crystal	case	method	remark	result
pristine Cu(111)	ordered monolayer of the phosphonic acid C10H6F17O3P (R-PO(OH)2 → RPO3H* + ½ H2, R = 1H,1H,2H,2H-perfluorodecyl), coverage 2.6 molecules nm⁻², 1 per surface cell	rev-vdW-DF2	not checked against measurements	reaction energy per molecule (from the uncoated surface and the gas, negative if favourable) -1.45 eV; reaction energy per area (from the uncoated surface and the gas, negative if favourable) -3.8 eV/nm²; work function of the uncoated surface 5.08 eV
pristine m-HfO2(-111)	ordered monolayer of the carboxylic acid C9H18O2 (R-COOH → RCOO* + H*, R = octyl, H* on a surface anion), coverage 2.29 molecules nm⁻², 1 per surface cell	optB88-vdW on rev-vdW-DF2 geometries	not checked against measurements	reaction energy per molecule (from the uncoated surface and the gas, negative if favourable) -3.54 eV